DFT results

delta-CsPbI3 (space group Pnma) was studied in r2SCAN+rVV10, where its valence-band-edge weight projected onto lead s orbitals equals 12 %.